Calculated properties

Q: What does r²SCAN+rVV10 give for (Mg, Ta)-codoped w-AlN with Mg on 25% and Ta on 12.5% of cation sites ((0001) film, +3% biaxial strain, Al$_{30}$Mg$_{12}$Ta$_{6}$N$_{48}$ SQS cell, homogeneous polarization switching via the h-BN-like structure)?
A: The mean travel of the anions relative to the cations is 0.945 Å and the effective charge of an anion over its travel is -3.13 e.

Task: estimate the r²SCAN+rVV10 result for ZrO$_{2}$:Ce (Pca2₁, Ce on 6.25% of cation sites) ((001)-oriented film at 0% epitaxial strain, biaxial, one Zr$_{30}$Ce$_{2}$O$_{64}$ special quasirandom structure, uniform switching through the Pbcm phase, oxygen ions passing through the cation planes).
Answer: mean travel of the anions relative to the cations 0.722 Å and effective charge of an anion over its travel -2.03 e

Q: What does r²SCAN+rVV10 give for Ga-substituted polar orthorhombic Hf$_{0.5}$Zr$_{0.5}$O$_{2}$ with Ga on 6.25% of cation sites and 1.56% of the O sites vacant to compensate it (ε = +2% (biaxial), (111) film, Hf$_{15}$Zr$_{15}$Ga$_{2}$O$_{63}$ SQS supercell, uniform P reversal, spacer and polar layers trading places)?
A: The mean travel of the anions relative to the cations is 0.402 Å and the effective charge of an anion over its travel is -1.96 e.

Q: What does r²SCAN+rVV10 give for wurtzite AlN containing 16.7 at.% indium relative to total cations ((0001) film, 0% biaxial strain, Al$_{40}$In$_{8}$N$_{48}$ SQS cell, homogeneous polarization switching via the h-BN-like structure)?
A: The mean travel of the anions relative to the cations is 1.218 Å and the effective charge of an anion over its travel is -2.97 e.

Task: estimate the r²SCAN+rVV10 result for polar orthorhombic (Pca21) ZrO2 with Y on 6.25% of the cation sites and compensating vacancies on 1.56% of the O sites ((111) film at +2% biaxial strain, one quasi-random Zr30Y2O63 cell, uniform polarization reversal through the tetragonal structure) (remark: the tetragonal structure is distorted).
Answer: mean travel of the anions relative to the cations 0.473 Å and effective charge of an anion over its travel -1.96 e

Task: estimate the r²SCAN+rVV10 result for polar orthorhombic (Pca21) Hf0.5Zr0.5O2 ((111) film at +3% biaxial strain, one quasi-random Hf16Zr16O64 cell, uniform polarization reversal with oxygen crossing the cation planes, through Pbcm).
Answer: mean travel of the anions relative to the cations 0.788 Å and effective charge of an anion over its travel -2.04 e

Task: estimate the r²SCAN+rVV10 result for orthorhombic Pca2₁ HfO$_{2}$ ((101) orientation, +1% biaxial strain, uniform P reversal, SA pathway (O across the cation planes) via Pbcm).
Answer: mean travel of the anions relative to the cations 0.706 Å and effective charge of an anion over its travel -2.05 e

Task: estimate the r²SCAN+rVV10 result for wurtzite AlN with Be on 12.5% of the cation sites and Si on 12.5% of the cation sites (stress-free, one quasi-random Al36Be6Si6N48 cell, uniform polarization reversal through the layered hexagonal structure).
Answer: mean travel of the anions relative to the cations 1.162 Å and effective charge of an anion over its travel -2.98 e

Q: What does r²SCAN+rVV10 give for Y-substituted polar orthorhombic Hf$_{0.5}$Zr$_{0.5}$O$_{2}$ with Y on 6.25% of cation sites and 1.56% of the O sites vacant to compensate it (ε = 0% (biaxial), (001) film, Hf$_{15}$Zr$_{15}$Y$_{2}$O$_{63}$ SQS supercell, uniform P reversal along the tetragonal-mediated path)?
A: The mean travel of the anions relative to the cations is 0.532 Å and the effective charge of an anion over its travel is -1.96 e.

Task: estimate the r²SCAN+rVV10 result for wurtzite Al$_{0.75}$Sc$_{0.25}$N containing 2.08 at.% lanthanum relative to total cations (stress-free, single Al$_{35}$Sc$_{12}$LaN$_{48}$ special quasirandom structure, collective polarization reversal through the hexagonal-BN-like intermediate).
Answer: mean travel of the anions relative to the cations 1.111 Å and effective charge of an anion over its travel -2.99 e

Q: What does r²SCAN+rVV10 give for Er-substituted polar orthorhombic HfO$_{2}$ with Er on 12.5% of cation sites and 3.12% of the O sites vacant to compensate it (zero stress, single Hf$_{28}$Er$_{4}$O$_{62}$ SQS, homogeneous polarization switching via the tetragonal phase)?
A: The mean travel of the anions relative to the cations is 0.416 Å and the effective charge of an anion over its travel is -1.99 e.

Q: What does r²SCAN+rVV10 give for Gd/F co-substituted polar orthorhombic ZrO$_{2}$, Gd at 6.25% of the cation sublattice and F at 3.12% of the anion sublattice (unstressed, one Zr$_{30}$Gd$_{2}$O$_{62}$F$_{2}$ SQS, uniform polarization inversion, SA-type oxygen displacement across the cation planes, Pbcm structure on the path)?
A: The mean travel of the anions relative to the cations is 0.718 Å and the effective charge of an anion over its travel is -1.96 e.